Simulation summary

Calculations on BiTe₂Cl₄ (P1̄) with LDA (remark: doubtful: it relaxed to a cell whose proportions differ from the given one's by over 8%) yield a ΔEf of -0.8 eV per atom.
With r2SCAN-L, we obtain for Cd₂As₂O₇ (P1̄) a ΔEf of -1.3 eV per atom.
Calculations on Fe2Ni12InGa (I4/mmm) with PET-OMat-S (machine-learned potential) yield a ΔEf of -0.1 eV per atom.
With r²SCAN, we obtain for Hf₂CN (C2/m) a ΔEf of -1.7 eV per atom.